{"compound": "monoclinic Mg2Hg4S2TeSe3", "space_group": "Cm", "method": "DFT-HSE06", "remark": "doubtful: it includes the strain energy of another functional's geometry", "energy of mixing from MgHg2STe2 and MgHg2SSe2 in the P3m1 structure [meV/atom]": -2.724}